## Hf4Sb2H (P4mm), no spin
DFT (r2SCAN) results
formation energy per atom: -0.5 eV/atom

## orthorhombic TiCrF7 (Imma, orthorhombic)
r2SCAN+U results
formation energy per atom: -3.3 eV/atom

## orthorhombic Ta4NiTe4 (Ibam, orthorhombic)
r2SCAN+rVV10 results
formation energy per atom: -0.4 eV/atom

## tetragonal Pt3MnSi (P4/nmm, tetragonal)
DFT (PBE) results
formation energy per atom: -0.6 eV/atom

## rhombohedral SnZrF6 (R-3, rhombohedral)
r2SCAN+U results
formation energy per atom: -3.4 eV/atom

## orthorhombic Bi3CaO4Te2 (Amm2, orthorhombic)
DFT (r2SCAN) results
formation energy per atom: -1.4 eV/atom

## rhombohedral TiNaSe2 (R-3m, rhombohedral)
r2SCAN+rVV10 results
formation energy per atom: -1.4 eV/atom

## hexagonal Al2InP3 (P6_1, hexagonal)
hybrid DFT (HSE06) results
formation energy per atom: -0.6 eV/atom

## tetragonal Pb4PdK2 (I4/mcm, tetragonal)
r2SCAN+rVV10 results
formation energy per atom: -0.3 eV/atom

## orthorhombic CrBa2KTe5 (Cmcm, orthorhombic)
r2SCAN+rVV10 results
formation energy per atom: -1.3 eV/atom

## Cs3AuO2 (Ibam)
r2SCAN+rVV10 results
formation energy per atom: -1.1 eV/atom

## hexagonal Cd2BaLi7 (P6/mmm, hexagonal)
DFT (r2SCAN) results
formation energy per atom: -0.1 eV/atom

## orthorhombic PtBr4 (Fdd2, orthorhombic)
r2SCAN+rVV10 results
formation energy per atom: -0.2 eV/atom
experiment: PtBr4 (Pbca): formation enthalpy = -37.4 kcal/mol, or -0.324 eV/atom (298 K)

## trigonal Ti5Cl4 (P3m1, trigonal)
r2SCAN+D4 results
formation energy per atom: -1.2 eV/atom

## TmScO3 (R32)
DFT (r2SCAN) results
formation energy per atom: -3.9 eV/atom

## monoclinic OH2Br2Cl2 (Cm, monoclinic)
optB86b-vdW results
formation energy per atom: -0.5 eV/atom

## cubic AgI (F-43m, cubic)
hybrid DFT (HSE06) results
formation energy per atom: -0.4 eV/atom
experiment: formation enthalpy = -14.91 kcal/mol, or -0.3233 eV/atom (zinc blende (γ))

## cubic Fe7Ge (Im-3m, cubic)
DFT (r2SCAN) results
formation energy per atom: -0.1 eV/atom

## AgCuS (Cmcm)
r2SCAN+rVV10 results
formation energy per atom: -0.1 eV/atom

## Co2SiSe3 (P21)
r2SCAN+rVV10 results
formation energy per atom: -0.3 eV/atom

## tetragonal CuIrMo2Ti4 (P4/mmm, tetragonal)
DFT (r2SCAN) results
formation energy per atom: -0.4 eV/atom

## Hf2MoHg (Fm-3m), no spin
DFT (r2SCAN) results
formation energy per atom: 0.0 eV/atom

## tetragonal BiPd2Gd5 (I4/mcm, tetragonal)
DFT (r2SCAN) results
formation energy per atom: -0.7 eV/atom

## hexagonal AgCaP (P-62m, hexagonal)
DFT (PBE) results
formation energy per atom: -0.8 eV/atom

## rhombohedral Mn4TmGe2 (R-3m, rhombohedral)
DFT (r2SCAN) results
formation energy per atom: -0.4 eV/atom

## orthorhombic Sc2GeF8 (Imm2, orthorhombic)
r2SCAN+rVV10 results
formation energy per atom: -3.7 eV/atom

## SrHg5In (I-4m2)
DFT (r2SCAN) results
formation energy per atom: -0.2 eV/atom

## tetragonal Th3O4S2 (P4/nmm, tetragonal)
r2SCAN+rVV10 results
formation energy per atom: -3.7 eV/atom

## hexagonal YTlTe2 (P6_3/mmc, hexagonal)
r2SCAN+rVV10 results
formation energy per atom: -1.2 eV/atom

## cubic InRh2Lu (Fm-3m, cubic)
DFT (r2SCAN) results
formation energy per atom: -0.9 eV/atom

## monoclinic BiO2 (C2/c, monoclinic)
DFT (PBE) results
formation energy per atom: -1.0 eV/atom

## cubic ThB12 (Fm-3m, cubic)
DFT (r2SCAN) results
formation energy per atom: -0.3 eV/atom